Within r2SCAN, Cu2Cr3GeS8 in R-3m is found to have an average on-site force constant of Cu of 87 N/m, an average on-site force constant of Cr of 182 N/m, an average on-site force constant of Ge of 126 N/m and an average on-site force constant of S of 152 N/m. Within r2SCAN, CdAs2O6 in P-31m is found to have an ε∞ of 3.77, an ionic part of the relative permittivity of 6.74, an index of refraction of 1.94, a Δn of 0.140, a normal-incidence reflectivity from ε∞ of 0.102 and an electronic polarizability of 11.4 Å³ per formula unit.